First-principles data

- H interstitial defect near the SiO2–GaN(1-100) interface, 5.3 Å into GaN from interface 1, bonded to 1 N in charge state +1 and to 3 Ga in charge state -1: TASK (remark: one site in one model; a metastable level in HSE06; the same calculation in HSE06 missed its lab check) Et − Ev (0/-1), GaN 1.34 eV
- interstitial hydrogen close to the interface between pseudomorphic Al0.5Ga0.5N and GaN(0001), defect 2.7 Å deep in GaN from interface 1, gallium face (0001) in contact with Al0.5Ga0.5N, attached to 1 N when its charge is +1 and 3 Ga when it is -1: TASK (remark: one site in one model; a metastable level in HSE06; its depth differs with its charge; the same calculation in HSE06 missed its lab check) Et − Ev (0/-1), GaN 1.47 eV
- C_Ga near the Si3N4/GaN polar-face interfaces, 0.5 Å inside GaN from interface 1, Si3N4/GaN on the (0001) Ga face: r²SCAN (remark: one site in one model; one charge is only metastable; includes a wider rearrangement of the stack; the same calculation in HSE06 missed its lab check) Et − Ev (-1/-2), GaN 3.36 eV, Et − Ev (-1/-3), GaN 3.37 eV, Et − Ev (-2/-3), GaN 3.38 eV
- O interstitial defect near the Al2O3–GaN(0001) interface, 2.2 Å into the GaN from interface 1, the Ga face, (0001), of GaN against Al2O3, bonded to 4 Ga at charge +2, bonded to 3 Ga at charge -2: TASK (remark: one site in one model; includes a wider rearrangement of the stack; the defect moves or rebonds away from this site; its depth differs with its charge; the same calculation in HSE06 missed its lab check) Et − Ev (+2/+1), GaN 0.58 eV, Et − Ev (+1/0), GaN 1.58 eV
- O vacancy close to the GaN(0001)/Al2SiO5 interface, 1.5 Å into a-Al2SiO5, interface 2 = N-face (000-1) GaN in contact with Al2SiO5, site bonded to 2 Al + 1 Si: TASK (remark: one site in one model; one charge is only metastable; the defect moves or rebonds away from this site; its rebonding leaves an atom further out short of a bond; a lower structure may be missing; the same calculation in HSE06 missed its lab check) Et − Ev (+2/+1), GaN 3.99 eV
- V_N+F defect near the interface of a pseudomorphic Al0.25Ga0.75N film on GaN(0001), 1.0 Å into the Al0.25Ga0.75N from interface 1, the Ga face, (0001), of GaN against Al0.25Ga0.75N: HISS (remark: one site in one model; the same calculation in HSE06 missed its lab check) Et − Ev (+2/0), GaN 3.22 eV
- near-interface N vacancy complexed with 2 F atoms at HfO2/GaN(0001), 1.5 Å inside GaN from interface 1, HfO2/GaN on the (0001) Ga face: TASK (remark: one site in one model; a metastable level in HSE06; the same calculation in HSE06 missed its lab check) Et − Ev (0/-1), GaN 2.31 eV